According to transition-state theory on ωB97M-V//r2SCAN+rVV10, the reaction O-H* + SiMe2(nOct)(NMe2) → O-SiMe2(nOct)* + HNMe2 (SiMe2(nOct)(NMe2) = (dimethylamino)dimethyl(octyl)silane) on SiOCH model surface of methylated a-SiO2 (2.8 Si-CH3/nm², 1.4 OH/nm²) (lateral cell area 2.90 nm², under 10 Pa of gas) (remark: r2SCAN+rVV10 missed its lab check on sticking probabilities; one patch of a glass that a learned potential made; the slab may have a lower form) has an Arrhenius activation energy for reaction from the adsorbed state (250 °C) of 0.65 eV, a log10 of the surface reaction rate constant relative to the adsorbed state, k in s⁻¹, T = 250 °C of 5.4, a lg(k_rev/s⁻¹), T = 250 °C of -0.8 and a log10 of the reactive sticking probability at 250 °C of -5.2.